DFT results

Within r²SCAN, substitutional Ga on the Ta site in amorphous Ta$_{50}$C$_{25}$N$_{25}$ (mean of the per-site values) (remark: not checked against measurements; a learned potential made the glass) is found to have a substitutional defect formation energy (bulk Ga and bulk Ta reservoirs) of 2.20 eV.
In in place of one Ni atom 3.4 Å below the ferromagnetic Ni(100) surface was studied in RPBE on rescaled rev-vdW-DF2 geometries (remark: the same calculation in rev-vdW-DF2 missed its lab check on pure metals), where its E$_f$(In_Ni) vs. InH$_3$(g) − 3/2 H$_2$(g) and FM solid Ni equals -1.39 eV and its E$_{seg}$ (vs. equivalent site 5.2 Å deep, negative when this site is preferred) equals 0.01 eV.
Al substituting for one W atom in the first layer of the W(100) surface was studied in RPBE on rescaled rev-vdW-DF2 geometries (remark: the same calculation in rev-vdW-DF2 missed its lab check on pure metals), where its Al_W defect formation energy with chemical potentials from solid Al and solid W equals -1.34 eV and its E$_{seg}$ (vs. equivalent site 4.6 Å deep, negative when this site is preferred) equals -1.81 eV.
Within r2SCAN+rVV10 on rescaled rev-vdW-DF2 geometries, H in place of one Ti atom 0.4 Å below the Si/Ti-terminated TiSi(210) surface (axes b < c < a, H sits at the side of the vacancy, whose formation is included) (remark: the same calculation in rev-vdW-DF2 missed its lab check on pure metals) is found to have a ΔE$_{sub}$ for H replacing Ti, gas-phase ½ H$_2$ and solid Ti references of 2.17 eV and an E$_{seg}$ (vs. equivalent site 5.1 Å deep, negative when this site is preferred) of -1.28 eV.